Simulation summary

- amorphous InGaZnO<sub>4</sub>, In atom (bonded to 6 O; 2.59 Å from the defect) at interstitial H (charge +1; as a hydroxyl; nearest metals Ga at 2.3 Å, In at 2.6 Å, Ga at 2.6 Å, Zn at 2.7 Å and Ga at 2.9 Å): HSE06 on r2SCAN geometries (remark: such values missed their lab check, which had only other elements; a learned potential made the glass) quadrupole coupling C_Q of ¹¹⁵In 180 MHz
- an adatom of Bi on free-standing monolayer 1T-HfSe2: dielectric-dependent range-separated hybrid r2SCAN (remark: such values missed their lab check) transition level above valence band (+2/+1) 0.50 eV, transition level below conduction band (+2/+1) 1.56 eV, transition level relative to the vacuum level (+2/+1) -6.00 eV, transition level above valence band (+1/0) 1.36 eV, transition level below conduction band (+1/0) 0.70 eV, transition level relative to the vacuum level (+1/0) -5.14 eV
- GaN (wurtzite), Sc content 45.8% of cation sites, zero external stress, random alloy modelled by one Ga<sub>26</sub>Sc<sub>22</sub>N<sub>48</sub> SQS: HSE06 hybrid DFT (remark: this method missed its lab check) calculated band gap (counting any defect levels) 3.88 eV
- splitting of SiH(GeH<sub>3</sub>)<sub>2</sub>-SiH<sub>3</sub> (a cluster standing in for SiGe) at its Si-Si bond by HF in water, 3 more waters included explicitly, 1 mol dm⁻³ etchant, proceeds directly with no adduct: r2SCAN-D4/SMD//B3LYP-D4 (remark: this method missed its lab check) Gibbs energy barrier at 25 °C (largest rise from the reactants or any minimum reached first) 122.1 kJ/mol, log10 of the Eyring rate per bond in s⁻¹ (25 °C, 1 mol/L of etchant) -8.6
- bare NiAl(110), reaction Hf(NMe2)4 → C8H23HfN4* + H* (by C-H scission; Hf(NMe2)4 = tetrakis(dimethylamido)hafnium), 0.92 nm² cell: optB88-vdW//r2SCAN+rVV10 (remark: r2SCAN+rVV10 missed its lab check on barriers; crowded by its periodic images) activation barrier (from the adsorbed state) 1.14 eV, transition-state energy (relative to the separated reactants) -1.23 eV
- wurtzite Al0.75Sc0.25N with B on 8.33% of the cation sites, (0001) film at -3% biaxial strain, one quasi-random Al32Sc12B4N48 cell, single domain: DFT (PBEsol) (remark: not checked against measurements) elastic constant C11 308 GPa, elastic constant C12 155 GPa, elastic constant C13 123 GPa, elastic constant C33 291 GPa, elastic constant C44 73 GPa
- reaction RuI<sub>2</sub>(CO)<sub>3</sub>⁺(g, rearranged) → RuI(CO)<sub>3</sub>⁺(g) + I(g): ωB97M-V//ωB97X-D3(BJ) (remark: not checked against measurements) dissociation energy at 0 K 1.56 eV
- clean (110) face of SnO<sub>2</sub> in the rutile structure, Cl atom (in Cl3Hf; bonded to Hf, and to Sn of the surface; one of 2 alike) of the adsorbed product of the step HfCl4 → HfCl3* + Cl*, adsorbed at an areal density of 0.78/nm²: HSE06 ΔSCF on r2SCAN+rVV10 geometries (remark: its lab check passed, but had no case like this; the product may have lower forms) core-level Cl 2p3/2 binding energy (from the vacuum level of the adsorbate-free surface, calibrated to one measured line) 205.56 eV
- one Re atom on free-standing pristine monolayer h-BN: RPBE on r2SCAN+rVV10 geometries (remark: the same calculation in r2SCAN+rVV10 missed its lab check; a second code binds it more weakly) binding energy (at its deepest site, against the free atom, positive if bound) -0.17 eV, energy relative to the free atom (at the transition state for passing through) 4.75 eV
- near-interface N dangling bond with mixed back bonds (two Si, one Ga) for Si<sub>3</sub>N<sub>4</sub> on polar-oriented GaN, 1.5 Å into the amorphous Si3N4 from interface 1, the Ga face, (0001), of GaN against Si3N4, total charge 0, reaction: N• + H2 → N-H + H: LC-ωPBE (remark: one path at one site in one model; the bonds that change differ from those named; the released atom ends up bonded, not free; not checked against measurements) energy of the final state relative to the neutral dangling bond alone and H2 in the gas -0.91 eV, reaction energy from separated reactants to separated products -0.61 eV
- Be-doped m-ZrO<sub>2</sub> (P21/c), 3.12 cat% Be, with 1.56% compensating O vacancies, on a (001) polar-phase template at 0% epitaxial strain, in its own energetically favored orientation, one Zr<sub>31</sub>BeO<sub>63</sub> quasirandom configuration: r2SCAN meta-GGA (remark: not checked against measurements) mean static permittivity (at fixed strain) 20.0, static permittivity normal to the film (at fixed strain, with its long axis along the film's normal and its twofold axis in the film's plane) 16.7, mean optical permittivity 4.79, lowest principal static permittivity (at fixed strain) 16.5, middle principal static permittivity (at fixed strain) 21.7, highest principal static permittivity (at fixed strain) 21.9
- twin boundary on the (21-31) plane of AlB<sub>2</sub>-type TiB<sub>2</sub>: r2SCAN meta-GGA shortest B-B distance 1.72 Å, shortest B-Ti distance 2.24 Å, shortest Ti-Ti distance 2.50 Å
- reactant complex (RC) for the abstraction AlH(CH<sub>3</sub>)<sub>2</sub>(g) + H(g) → Al(CH<sub>3</sub>)<sub>2</sub>(g) + H<sub>2</sub>(g), doublet spin state: r2SCAN-D4//ωB97X-D3(BJ) (remark: not checked against measurements) enthalpy at 298 K relative to the separated reactants -61.7 kJ/mol
- gas-phase reaction CH2CHCHCH2 → CH2CCCH2 + H2: PBE0-D3(BJ) (remark: not checked against measurements) reaction enthalpy at 298 K 216.3 kJ/mol, reaction entropy at 298 K and 1 bar 121 J/(mol K)
- *Si<sub>2</sub>H<sub>6</sub> + *I → *SiH<sub>3</sub>SiH<sub>2</sub> + *HI on Mo(111): rev-vdW-DF2 (remark: not checked against measurements) reaction energy (each species adsorbed separately) 0.86 eV
- clean (110) surface of GaAs, reaction AsH3(g) → AsH2* + H* (dissociative adsorption; AsH2 goes to the Ga atom and H to the As atom) at two bonded surface atoms (bare Ga and bare As), 1.35 nm² slab cell: r2SCAN+rVV10 As-Ga distance at the transition state (a bond that the reaction forms) 2.47 Å, H-As distance at the transition state (a bond that the reaction forms) 1.78 Å, As-H distance at the transition state (a bond that the reaction breaks) 1.87 Å, lower bound on the transition state's imaginary frequency 828 cm-1
- amorphous SiCN:H with a hydrogen content of 39 at.% (simulation cell Si<sub>36</sub>N<sub>22</sub>C<sub>28</sub>H<sub>54</sub>), reaction Si-H + H2O → Si-OH + H2 of one molecule with one Si-H bond, at one 1.5 Å bond picked for a low transition state, with the attacked Si bonded to 1 H, 1 N and 2 C, and the leaving H to 1 Si, in the product: r2SCAN+rVV10 (remark: the glass is a bond-switching model) distance from the attacked Si to the molecule's O 1.66 Å
- O in place of one Al atom in the top plane of the Al/Ir-terminated IrAl(110) surface, O relaxes off the site: rev-vdW-DF2 height of O above the clean surface's top atoms 0.58 Å, displacement of O from the lattice site 1.68 Å, distance from O to the nearest Al 1.78 Å, Bader charge of O -1.15 e, largest displacement of a host atom 0.28 Å
- bare β-Si3N4(10-10), C atom (in CH3; bonded to 3 H, and to Si of the surface) of reacted AlMe2Cl (split into CH3Al (on N), CH3 (on Si) and Cl (on Si)), coverage 0.76 per nm²: HSE06 ΔSCF on r2SCAN+rVV10 geometries (remark: not checked against measurements; other products may be lower) core-level C 1s binding-energy shift (relative to C bonded to 3 H and Al in gaseous AlMe2Cl) 0.14 eV
- Pt [Fm-3m], adsorbed atomic H on the (111) surface, unreconstructed, with the B step (close-packed, with a triangular microfacet), on the vicinal (332) surface with terraces 12.8 Å wide, one H per 8.3 Å of step, with H at the step, in an fcc hollow, bonded to 2 Pt of the step's edge and 1 Pt of the terrace: RPBE on rescaled PBEsol geometries (remark: not checked against measurements; a single point with large forces left, so relaxing it would change the energy) energy relative to its best terrace site 0.03 eV
- adsorbed layer of O atoms on N/Ti-terminated TiN(100), simulation cell of 1.07 nm² in the surface plane: r2SCAN+rVV10//rev-vdW-DF2 (remark: not checked against measurements) mean formation energy per adsorbate (0.9 per nm², against O2(g)) -3.29 eV, mean formation energy per adsorbate (3.7 per nm², against O2(g)) -3.01 eV, mean formation energy per adsorbate (5.6 per nm², against O2(g)) -2.77 eV
- a-SiO<sub>2</sub> surface at a coverage of 4.1 OH/nm², band of the bend of OH bonded to Si (2 modes per cell) at the reacting site after the step O-H* + Si(nPr)(OMe)3 → O-Si(nPr)(OMe)2* + MeOH, lateral cell size 1.5 nm²: r2SCAN+rVV10 (remark: such values missed their lab check in r2SCAN+rVV10; one small patch, and a learned potential made the glass; the product may have lower forms) harmonic wavenumber of the band's lowest mode 1038 cm-1, harmonic wavenumber of the band's highest mode 1063 cm-1, harmonic wavenumber (as seen by a field normal to the surface) 1062 cm-1, harmonic wavenumber (as seen by a field parallel to the surface) 1051 cm-1
- model native oxide of Cu: Cu<sub>2</sub>O(100), bridging OH coverage 5.6 per nm², trimethylaluminium adsorbed, lateral cell area: 1.43 nm²: r2SCAN+rVV10 (remark: not checked against measurements) molecular adsorption energy (negative if bound) -1.43 eV
- a-In–Ga–Zn–O with cation ratio In:Ga:Zn = 1:2:1, Zn atom (neighbours O at 1.94, 1.97, 2.01 and 2.05 Å; nearest metal In at 2.96 Å; 4.78 Å from the defect) at an O vacancy holding two H (charge +1; as H2; the missing O was bonded to 1 In, 1 Ga and 1 Zn; nearest metals Ga at 2.0 Å, Zn at 2.0 Å, In at 2.9 Å, Ga at 3.1 Å and Ga at 3.2 Å): LAK on r2SCAN geometries (remark: a learned potential made the glass; this form is never the stable one in HSE06) net s spin on the atom (in its PAW sphere) 0.003 electrons, net p spin on the atom (in its PAW sphere) 0.003 electrons, net d spin on the atom (in its PAW sphere) 0.001 electrons
- TaN [#187], neutral vacancy on the tantalum sublattice: RPBE on r2SCAN geometries (remark: not checked against measurements) formation energy (against bulk Ta) 3.01 eV
- isolated system of one neutral vanadium atom and one neutral tellurium atom, lowest-lying state found, classical elastic scattering, repulsive part of the interaction, V initially at rest, vs. Te lab kinetic energy: scalar-relativistic r2SCAN (remark: not checked against measurements) nuclear stopping cross section (at 350 eV) 668 eV Å², nuclear stopping cross section (at 1051 eV) 1230 eV Å², nuclear stopping cross section (at 3505 eV) 2110 eV Å², nuclear stopping cross section (at 10515 eV) 3270 eV Å²
- diamond cubic Si [Fd-3m], interstitial Fe next to interstitial H, charge +1, spin 1, about Cs symmetry, nucleus: Si with 4 Si at 2.35 to 2.38 Å and 1 Fe at 2.83 Å, 2.83 Å from the atom with the most spin, mean of 2 alike: PBEsol on HSE06 geometries net spin on the atom (in its Voronoi cell) 0.006 electrons
- a-In–Ga–Zn–O with cation ratio In:Ga:Zn = 5:1:6, O atom (bonded to 3 In and 1 Zn; 3.83 Å from the defect) at an O vacancy holding one H (charge -1; as H on metal; the missing O was bonded to 4 In; nearest metals In at 1.7 Å, In at 2.2 Å, In at 2.3 Å, In at 2.6 Å and In at 3.7 Å): HSE06 on r2SCAN geometries (remark: such values missed their lab check; a learned potential made the glass; it may ionize in a larger cell; metals trap two of the electrons, and in HSE06 such forms are almost never as stable as charge +1) quadrupole coupling C_Q of ¹⁷O 0.80 MHz
- NbN [#187], vacancy-mediated migration of cobalt, Nb-substitutional, in a pair with V_Nb, rich limits at Δμ<sub>i</sub> = 0 or zero vacancy formation energy, whichever is reached first, without other compounds: r2SCAN meta-GGA (remark: this method missed its lab check; diffusion in real samples may be far faster) activation energy of diffusion with equilibrium vacancies (Nb-rich) 5.57 eV, activation energy of diffusion with equilibrium vacancies (N-rich) 2.91 eV
- isolated system of one neutral titanium atom and one neutral technetium atom, lowest-lying state found, classical elastic scattering, repulsive part of the interaction, Ti initially at rest, vs. Tc lab kinetic energy: scalar-relativistic r2SCAN (remark: not checked against measurements) nuclear stopping cross section (at 305 eV) 477 eV Å², nuclear stopping cross section (at 914 eV) 943 eV Å², nuclear stopping cross section (at 3045 eV) 1790 eV Å², nuclear stopping cross section (at 9136 eV) 2720 eV Å²
- amorphous In-Ga oxide (In:Ga = 1:5), O atom (bonded to 1 In and 2 Ga; 3.32 Å from the defect) at an O vacancy (charge 0; the missing O was bonded to 3 Ga; nearest metals Ga at 1.5 Å, Ga at 1.8 Å, Ga at 2.1 Å, Ga at 3.2 Å and Ga at 3.5 Å): r2SCAN meta-GGA (remark: not checked against measurements; a learned potential made the glass; with the core hole its sign may differ) initial-state O 1s binding-energy shift (relative to its element's mean in the defect-free film) -0.32 eV, initial-state O 1s binding-energy shift (relative to the same atom without the defect) 0.00 eV
- dissociative electron attachment to gas-phase Ir(NH<sub>2</sub>) giving NH<sub>2</sub>⁻ and Ir: B2GP-PLYP-D3(BJ)//ωB97X-D3(BJ) (remark: not checked against measurements) thermochemical threshold energy at 0 K 2.46 eV